Calculated properties

According to PBEsol, Rh4Co4Hg4AlGa3 (P-43m) has a density ρ of 12.22 g/cm^3, a ⟨dNN⟩ of 2.647 Å, a cell length a of 6.118 Å, a mean Al–neighbor distance (8 nearest neighbors) of 2.651 Å and a mean Ga–neighbor distance (8 nearest neighbors) of 2.649 Å. At the r²SCAN level, Al3 Ga1 Pd2 Sc3 (P-6, #174) shows a density ρ of 5.200 g/cm^3, a ⟨dNN⟩ of 2.667 Å, a c lattice constant of 4.053 Å, a mean Ga–neighbor distance (4 nearest neighbors) of 2.696 Å and a mean Al–neighbor distance (4 nearest neighbors) of 2.604 Å. According to r²SCAN, Ni2Ge (P-62m) has a density ρ of 9.009 g/cm^3, a ⟨dNN⟩ of 2.369 Å, a cell length a of 6.495 Å, a c lattice constant of 2.876 Å and a mean Ni–neighbor distance (4 nearest neighbors) of 2.413 Å. At the HSE06 level, As1 Cs2 P1 S6 (Imm2, #44) shows a density ρ of 2.779 g/cm^3, a ⟨dNN⟩ of 2.393 Å, a cell length a of 7.367 Å, a b lattice parameter of 9.336 Å, a c lattice constant of 9.802 Å and a mean P–neighbor distance (4 nearest neighbors) of 2.052 Å.